DFT results

At the r²SCAN level, C3 Mo4 N3 Ta2 (Pmm2) shows a volume of 10 Å³/atom.

According to GGA-PBEsol, Co2Be2B (P-3m1) has a volume of 9 Å³/atom.